Crystal  Symmetry  Case  Functional  Result
CrPaSb2O8  #65  121Sb Mössbauer effect  DFT-r2SCAN  Sb isomer shift δ (vs. InSb) -2.40 mm/s; Sb quadrupole coupling constant 2.11 mm/s; zz component of the Sb electric-field-gradient tensor in its principal axis system -4.82 ×10²¹ V/m²; η_Q(Sb) 0.78
LaRhPdSnSb  P4/nmm  121Sb Mössbauer spectrum  DFT-r2SCAN  Sb isomer shift δ (vs. InSb) 1.84 mm/s; Sb quadrupole coupling constant -0.45 mm/s; zz component of the Sb electric-field-gradient tensor in its principal axis system 1.03 ×10²¹ V/m²; η_Q(Sb) 0.00
Zr5SnSb3  #193  121Sb Mössbauer effect  DFT-r2SCAN  Sb isomer shift δ (vs. InSb) 1.85 mm/s; Sb quadrupole coupling constant -0.89 mm/s; zz component of the Sb electric-field-gradient tensor in its principal axis system 2.04 ×10²¹ V/m²; η_Q(Sb) 0.12
CuSbS2  #2  121Sb Mössbauer effect  r2SCAN+rVV10  Sb isomer shift δ (vs. InSb) -5.01 mm/s; Sb quadrupole coupling constant 9.08 mm/s; zz component of the Sb electric-field-gradient tensor in its principal axis system -20.7 ×10²¹ V/m²; η_Q(Sb) 0.41
Ba5SbP2  #140  121Sb Mössbauer effect  r2SCAN+rVV10  Sb isomer shift δ (vs. InSb) 1.13 mm/s; Sb quadrupole coupling constant 0.32 mm/s; zz component of the Sb electric-field-gradient tensor in its principal axis system -0.72 ×10²¹ V/m²; η_Q(Sb) 0.00
BaSrInSbO6  #216  121Sb Mössbauer effect  DFT-r2SCAN  Sb isomer shift δ (vs. InSb) 8.63 mm/s; Sb quadrupole coupling constant 0.00 mm/s
Bi7Sb  #8  121Sb Mössbauer effect  r2SCAN+rVV10  Sb isomer shift δ (vs. InSb) -2.24 mm/s; Sb quadrupole coupling constant 2.88 mm/s; zz component of the Sb electric-field-gradient tensor in its principal axis system -6.57 ×10²¹ V/m²; η_Q(Sb) 0.26
ordered Y2BiSb0.5As0.5  #10  121Sb Mössbauer effect  r2SCAN+rVV10  Sb isomer shift δ (vs. InSb) 1.50 mm/s; Sb quadrupole coupling constant 0.49 mm/s; zz component of the Sb electric-field-gradient tensor in its principal axis system -1.11 ×10²¹ V/m²; η_Q(Sb) 0.63
Au3Sb2  P-3m1  121Sb Mössbauer spectrum  DFT-r2SCAN  Sb isomer shift δ (vs. InSb) -2.08 mm/s; Sb quadrupole coupling constant 1.02 mm/s; zz component of the Sb electric-field-gradient tensor in its principal axis system -2.33 ×10²¹ V/m²; η_Q(Sb) 0.00
La2SbTe  R-3m  121Sb Mössbauer spectrum  r2SCAN+rVV10  Sb isomer shift δ (vs. InSb) 1.21 mm/s; Sb quadrupole coupling constant -0.66 mm/s; zz component of the Sb electric-field-gradient tensor in its principal axis system 1.51 ×10²¹ V/m²; η_Q(Sb) 0.00
Na4InSbO6  #5  121Sb Mössbauer effect  DFT-r2SCAN  Sb isomer shift δ (vs. InSb) 7.52 mm/s; Sb quadrupole coupling constant 0.91 mm/s; zz component of the Sb electric-field-gradient tensor in its principal axis system -2.08 ×10²¹ V/m²; η_Q(Sb) 0.66
Ti4SbN2S  #187  121Sb Mössbauer effect  DFT-r2SCAN  Sb isomer shift δ (vs. InSb) 0.33 mm/s; Sb quadrupole coupling constant 8.75 mm/s; zz component of the Sb electric-field-gradient tensor in its principal axis system -20.0 ×10²¹ V/m²; η_Q(Sb) 0.00
Ce2CuSbS5  #46  121Sb Mössbauer effect  DFT-r2SCAN  Sb isomer shift δ (vs. InSb) -4.63 mm/s; Sb quadrupole coupling constant 10.12 mm/s; zz component of the Sb electric-field-gradient tensor in its principal axis system -23.1 ×10²¹ V/m²; η_Q(Sb) 0.20
LaYSbO2  #107  121Sb Mössbauer effect  DFT-r2SCAN  Sb isomer shift δ (vs. InSb) -0.48 mm/s; Sb quadrupole coupling constant 15.89 mm/s; zz component of the Sb electric-field-gradient tensor in its principal axis system -36.2 ×10²¹ V/m²; η_Q(Sb) 0.00
ordered Y3SbTe1.5Se0.5  #12  121Sb Mössbauer effect  r2SCAN+rVV10  Sb isomer shift δ (vs. InSb) 1.72 mm/s; Sb quadrupole coupling constant 0.63 mm/s; zz component of the Sb electric-field-gradient tensor in its principal axis system 1.45 ×10²¹ V/m²; η_Q(Sb) 0.99
Nb4GaC2Sb  P-6m2  121Sb Mössbauer spectrum  DFT-r2SCAN  Sb isomer shift δ (vs. InSb) 0.59 mm/s; Sb quadrupole coupling constant 6.98 mm/s; zz component of the Sb electric-field-gradient tensor in its principal axis system -15.9 ×10²¹ V/m²; η_Q(Sb) 0.00
SrCo2Sb2  #139  121Sb Mössbauer effect  DFT-r2SCAN  Sb isomer shift δ (vs. InSb) 1.39 mm/s; Sb quadrupole coupling constant -8.97 mm/s; zz component of the Sb electric-field-gradient tensor in its principal axis system 20.5 ×10²¹ V/m²; η_Q(Sb) 0.00
CsCdAlSb2  Cmme  121Sb Mössbauer spectrum  r2SCAN+rVV10  Sb isomer shift δ (vs. InSb) 0.01 mm/s; Sb quadrupole coupling constant -4.97 mm/s; zz component of the Sb electric-field-gradient tensor in its principal axis system 11.3 ×10²¹ V/m²; η_Q(Sb) 0.09
SrZnSbI  #166  121Sb Mössbauer effect  r2SCAN+rVV10  Sb isomer shift δ (vs. InSb) 1.36 mm/s; Sb quadrupole coupling constant 3.38 mm/s; zz component of the Sb electric-field-gradient tensor in its principal axis system -7.70 ×10²¹ V/m²; η_Q(Sb) 0.00
HfZr3Sb2  P-4m2  121Sb Mössbauer spectrum  DFT-r2SCAN  Sb isomer shift δ (vs. InSb) 2.48 mm/s; Sb quadrupole coupling constant 0.92 mm/s; zz component of the Sb electric-field-gradient tensor in its principal axis system -2.11 ×10²¹ V/m²; η_Q(Sb) 0.76
InSbTe2  #160  121Sb Mössbauer effect  r2SCAN+rVV10  Sb isomer shift δ (vs. InSb) -6.32 mm/s; Sb quadrupole coupling constant -0.19 mm/s; zz component of the Sb electric-field-gradient tensor in its principal axis system 0.42 ×10²¹ V/m²; η_Q(Sb) 0.00
SrGa2Sb2O7  R32  121Sb Mössbauer spectrum  DFT-r2SCAN  Sb isomer shift δ (vs. InSb) -2.01 mm/s; Sb quadrupole coupling constant 15.02 mm/s; zz component of the Sb electric-field-gradient tensor in its principal axis system -34.3 ×10²¹ V/m²; η_Q(Sb) 0.00
Cs3K2CuSb2  #166  121Sb Mössbauer effect  r2SCAN+rVV10  Sb isomer shift δ (vs. InSb) 1.25 mm/s; Sb quadrupole coupling constant -0.72 mm/s; zz component of the Sb electric-field-gradient tensor in its principal axis system 1.63 ×10²¹ V/m²; η_Q(Sb) 0.00
Ni6Sb  R-3m  121Sb Mössbauer spectrum  DFT-r2SCAN  Sb isomer shift δ (vs. InSb) 3.31 mm/s; Sb quadrupole coupling constant -1.36 mm/s; zz component of the Sb electric-field-gradient tensor in its principal axis system 3.10 ×10²¹ V/m²; η_Q(Sb) 0.00
Rb2SbBr5  I4mm  121Sb Mössbauer spectrum  r2SCAN+rVV10  Sb isomer shift δ (vs. InSb) -6.74 mm/s; Sb quadrupole coupling constant 7.41 mm/s; zz component of the Sb electric-field-gradient tensor in its principal axis system -16.9 ×10²¹ V/m²; η_Q(Sb) 0.00
Ba5Sb2P  #62  121Sb Mössbauer effect  r2SCAN+rVV10  Sb isomer shift δ (vs. InSb) 1.21 mm/s; Sb quadrupole coupling constant -2.04 mm/s; zz component of the Sb electric-field-gradient tensor in its principal axis system 4.66 ×10²¹ V/m²; η_Q(Sb) 0.32
C18H15Br2Sb  #43  121Sb Mössbauer effect  r2SCAN+rVV10  Sb isomer shift δ (vs. InSb) 2.38 mm/s; Sb quadrupole coupling constant -16.26 mm/s; zz component of the Sb electric-field-gradient tensor in its principal axis system 37.1 ×10²¹ V/m²; η_Q(Sb) 0.10
V5Sb(PO4)6  #1  121Sb Mössbauer effect  DFT-r2SCAN  Sb isomer shift δ (vs. InSb) -10.17 mm/s; Sb quadrupole coupling constant -1.47 mm/s; zz component of the Sb electric-field-gradient tensor in its principal axis system 3.35 ×10²¹ V/m²; η_Q(Sb) 0.85
BaSrMgSbAs  #36  121Sb Mössbauer effect  r2SCAN+rVV10  Sb isomer shift δ (vs. InSb) 1.34 mm/s; Sb quadrupole coupling constant 5.97 mm/s; zz component of the Sb electric-field-gradient tensor in its principal axis system -13.6 ×10²¹ V/m²; η_Q(Sb) 0.97
Tl7Sb2  #229  121Sb Mössbauer effect  r2SCAN+rVV10  Sb isomer shift δ (vs. InSb) -1.83 mm/s
Nb6BiSb  Pm-3  121Sb Mössbauer spectrum  DFT-r2SCAN  Sb isomer shift δ (vs. InSb) 3.27 mm/s; Sb quadrupole coupling constant 0.00 mm/s
ordered LaSb0.5P0.5  #166  121Sb Mössbauer effect  r2SCAN+rVV10  Sb isomer shift δ (vs. InSb) 0.97 mm/s; Sb quadrupole coupling constant 0.09 mm/s; zz component of the Sb electric-field-gradient tensor in its principal axis system -0.20 ×10²¹ V/m²; η_Q(Sb) 0.00